Calculated properties

With r²SCAN+SOC, we obtain for As4CaCu4F4Pb3 in I4mm (remark: doubtful: it includes the strain energy of another functional's geometry) a mixing enthalpy with respect to P4/nmm CaCuAsF and P4/nmm PbCuAsF of -3.919 meV per atom.